With RPBE, we obtain for a Ru substitutional on Ni in MnP-type nickel monosilicide (space group #62) (remark: not checked against measurements) a relaxation volume of 5.0 Å³, a slope of the formation energy with tensile biaxial strain in the (001) plane of 6 meV/% and a slope of the formation energy with tensile strain under uniaxial stress along [100] of -32 meV/%.

With rev-vdW-DF2, we obtain for Hf/N-terminated HfN(100) with adsorbed (CH₃)₂NNH₂ (remark: this method missed its lab check; the program warned about an electronic state) an adsorption energy (negative if bound) of -1.43 eV and a formation energy (against CH4(g), NH3(g) and H2(g)) of 1.97 eV.